DFT results

Within PBEsol, the (010) surface plane of TlCdBr3 (#62) (d_slab = 4.1 Å) is found to have a valence band maximum below the vacuum level of 6.68 eV.